| Formula | Space group | Case | Functional | Result |
|---|---|---|---|---|
| C8H12Cl4N4O2V2 | P-1 | at p = 0.5 GPa | r²SCAN+rVV10 | largest atomic spin magnetic moment 0.732 μ_B |
| YTaN2 | P3m1 | P3m1-ordered, unlike-pair fraction 12% | r²SCAN | heat of formation -1.4 eV atom⁻¹ |